Simulation summary

crystal & space group & case & functional & remark & vertical photoionization energy for electron emission from charge state -3 [eV] \\
\hline
monoclinic HfO$_2$ & P2$_1$/c, No. 14 & technetium incorporated on the hafnium sublattice, spin magnetic moments of 1 and 0 μB in charge states -2 and -3, respectively & r2SCAN & one charge is never the lowest (negative U); a lower electronic state was found; such energies were too low in their lab check & 1.48 \\